Computed values

formula, symmetry, case, method, mean distance to the nearest neighbour [Å], distance between the film's outermost nuclei [Å], shortest distance between two atoms [Å]
Ag3Cu, R-3m, "(11-20) surface, 5.6 Å film", DFT-r2SCAN, 2.656, 4.249, 2.407
TiMo(100) slab, Pmmn, 11.1 Å film, DFT-r2SCAN, 2.625, 9.212, 2.527
ScFeSi(100) slab, I4/mmm, 3.8 Å film, DFT-PBEsol, 2.386, 2.611, 2.340
WRhPt3Ni(010) slab, Cmcm, 14.0 Å film, DFT-r2SCAN, 2.630, 12.60, 2.499
PdAuSnBi(11-20) slab, P3m1, 6.4 Å film, DFT-r2SCAN, 2.728, 4.571, 2.632
NbCuTe2, P21/m, "(001) surface, 20.6 Å film", DFT-r2SCAN, 2.599, 18.95, 2.498
PtAg(10-11) slab, P-3m1, 9.3 Å film, DFT-r2SCAN, 2.723, 9.214, 2.671
TaNbNi(010) slab, Fddd, 6.3 Å film, DFT-r2SCAN, 2.543, 4.940, 2.481
ZnInPS, R3m, "(11-20) surface, 12.0 Å film", DFT-HSE06, 2.391, 10.88, 2.337
CsPtF6(11-20) slab, R-3m, 12.0 Å film, DFT-r2SCAN, 2.043, 10.62, 1.888
Sr2Ni2Sn2N(010) slab, C2/m, 4.2 Å film, DFT-r2SCAN, 2.170, 2.523, 1.751
Mg2Rh(10-10) slab, P-62m, 12.9 Å film, DFT-r2SCAN, 2.622, 11.27, 2.558